crystal & space group & case & theory & remark & result \\
\hline
Pt & Fm-3m & Fe substituting for Pt, 1 in 27 & DFT-r2SCAN & doubtful & density of states within about 0.4 eV of the Fermi level 1.213 states/eV per atom; net spin moment of the cell 11.26 μB \\
cubic ScNiSn(110) surface & F$\bar{4}$3m, cubic & 4.3 Å thick & mBEEF & doubtful: it includes the strain energy of another functional's geometry & surface energy 1.38 J/m2 \\
rhombohedral magnesium zirconate(11$\bar{2}$0) surface & R$\bar{3}$, rhombohedral & 10.7 Å thick & DFT-r2SCAN & - & calculated band gap 3.94 eV \\
YTl2InBr6 & R3 & - & DFT-HSE06 & - & calculated widest gap near the Fermi level 3.879 eV; calculated gap between filled and empty levels 3.879 eV \\